First-principles data

SrRhAl4Si2 (P4/mmm), (103) surface by DFT (r2SCAN) -> surface energy σ 1.1 J/m2
La4Pt3Te(11-28) slab (P63/mmc, #194) by r²SCAN+rVV10 -> surface energy σ 1.2 J/m2
MgSnP2 (I-42d), (211) surface by r²SCAN+rVV10 -> surface energy σ 1.0 J/m2
MgCdSi2P4(110) slab (I-4, #82) by DFT (r2SCAN) -> surface energy σ 0.9 J/m2
V3Mn2Ru (P4/mmm), (203) surface by DFT (r2SCAN) -> surface energy σ 2.5 J/m2
SrTiSi3O9 (P-6c2), (10-10) surface by DFT (r2SCAN) (remark: may be polar) -> surface energy σ 1.4 J/m2
W11Al4(211) slab (P-1, #2) by DFT (r2SCAN) -> surface energy σ 2.9 J/m2
YHgIn(10-13) slab (P63mc, #186) by DFT (r2SCAN) -> surface energy σ 1.1 J/m2
Cs2NiAs2(130) slab (Cmcm, #63), spin-restricted by DFT (r2SCAN) (remark: may be polar) -> surface energy σ 0.3 J/m2
TlSc11Al12N24(13-1) slab (Pm, #6) by DFT (r2SCAN) -> surface energy σ 1.7 J/m2
Ni3Si4(10-14) slab (R-3m, #166), spin-restricted by DFT (r2SCAN) -> surface energy σ 1.4 J/m2
Ga4PbSb2Te(110) slab (I-42m, #121) by r²SCAN+rVV10 -> surface energy σ 0.6 J/m2
Cd2SnGeN4(110) slab (Pmn21, #31) by DFT (r2SCAN) -> surface energy σ 1.3 J/m2
La3Au3Sb4(310) slab (I-43d, #220) by DFT (r2SCAN) (remark: may be polar) -> surface energy σ 0.9 J/m2
CuSbTe(100) slab (C2/m, #12) by optB86b-vdW -> surface energy σ 0.2 J/m2
TiWB(101) slab (Cmcm, #63) by DFT (r2SCAN) -> surface energy σ 3.1 J/m2
La3Al4Si6(10-13) slab (P-3m1, #164) by DFT (r2SCAN) -> surface energy σ 0.8 J/m2
GdV2O4(001) slab (Fddd, #70) by r²SCAN+U+rVV10 -> surface energy σ 1.7 J/m2
Ir2Ga5(10-1) slab (C2/c, #15) by DFT (r2SCAN) -> surface energy σ 1.1 J/m2
MgAl2GeN4 (I-42m), (103) surface by DFT (r2SCAN) -> surface energy σ 2.6 J/m2
Sc7Co2Te2 (Imm2), (010) surface by DFT (r2SCAN) -> surface energy σ 0.8 J/m2
Mo5Cr4 (I4/mmm), (631) surface, no spin by DFT (LDA) -> surface energy σ 3.4 J/m2
LuY7Cr8Te8O48(11-1) slab (P-1, #2) by r²SCAN+U (remark: may be polar) -> surface energy σ 1.4 J/m2
Ba3MoN3 (R-3), (0001) surface by DFT (r2SCAN) -> surface energy σ 0.5 J/m2
Rh2ZrGa(213) slab (I4/mmm, #139) by DFT (r2SCAN) -> surface energy σ 2.0 J/m2
Hf5N2(22-1) slab (C2/c, #15) by DFT (r2SCAN) -> surface energy σ 2.0 J/m2
ScAl2B6 (P6/mmm), (0001) surface by DFT (r2SCAN) -> surface energy σ 1.7 J/m2
Sc5HfN5(010) slab (C2/m, #12) by DFT (r2SCAN) -> surface energy σ 1.4 J/m2
Hf2Ni3Al5(100) slab (Cmc21, #36), spin-restricted by DFT (r2SCAN) -> surface energy σ 2.1 J/m2
Hf3Re(011) slab (Immm, #71) by DFT (r2SCAN) -> surface energy σ 2.1 J/m2
FeWN2(10-14) slab (P63/mmc, #194) by DFT (r2SCAN) -> surface energy σ 2.4 J/m2
Rb6AlSb3 (P21/m), (100) surface by r²SCAN+rVV10 -> surface energy σ 0.3 J/m2